[r²SCAN] amorphous In-Ga-Zn-O (In:Ga:Zn = 2:1:2), In atom (neighbours O at 2.09, 2.17, 2.18, 2.21, 2.34 and 2.54 Å; nearest metal Zn at 3.07 Å; 3.59 Å from the defect) at an O vacancy (charge +2; the missing O was bonded to 2 In and 2 Zn; nearest metals In at 2.4 Å, Zn at 2.7 Å, In at 2.8 Å, Zn at 3.2 Å and In at 3.6 Å) (remark: such values missed their lab check, which had only other elements; a learned potential made the glass; includes a lasting rearrangement of the glass): indium-115 quadrupolar coupling C_Q = 283 MHz, quadrupolar asymmetry parameter ηQ = 0.71
[r²SCAN + a Boltzmann size-effect model] cubic GaAuLi2 in F-43m, J ⟂ [110] within the (001) surface plane, single crystal, Fuchs-Sondheimer-type diffuse surfaces with p = 0 (remark: not checked against measurements; its bulk resistivity comes from a calculation that missed its lab check): ρ_film (5 nm, 295 K) = 17.8 μΩ cm, ρ_film (10 nm, 295 K) = 13.3 μΩ cm, ρ_film (20 nm, 295 K) = 10.8 μΩ cm
[B2GP-PLYP-D3(BJ)//ωB97X-D3(BJ)] gaseous Ir(MeCp)(cod), name: (1,5-cyclooctadiene)(methylcyclopentadienyl)iridium (remark: not checked against measurements; the ion is at best metastable): AEA = -0.72 eV, VDE (anion) = 0.28 eV
[ωB97X-D3(BJ)] gaseous CH3F⁺, doublet, cation of: fluoromethane: Hirshfeld charge on C = 0.24 e, lowest H Hirshfeld atomic charge = 0.15 e, most positive hydrogen Hirshfeld atomic charge = 0.23 e, Hirshfeld charge on F = 0.14 e, net Hirshfeld spin population at the C site = 0.36, minimum stockholder (Hirshfeld) spin population at an individual H atom = 0.01